Task: estimate the r²SCAN result for GaAg₂Mg₈ (space group Immm).
Answer: states at the Fermi level 0.28 per eV per atom

Q: What does r²SCAN give for Al₇Ag (space group P1̄)?
A: The states at the Fermi level is 0.36 per eV per atom.